First-principles data

Li2CdSnS4 (space group Pmn21); r2SCAN; ε∞ 4.58; ionic contribution to the dielectric constant 2.93; refractive index (RI) 2.14; birefringence δ 0.095; sub-gap reflectivity R 0.132; optical polarizability 23.7 Å³ per formula unit